Computed values

Formula & Symmetry & Functional & Elastic constant C44 [GPa] \\
\hline
titanium zinc tin carbide (Ti$_4$ZnSnC$_2$) & P$\bar{6}$m2 & PET-OMat-S (machine-learned potential) & 63.75 \\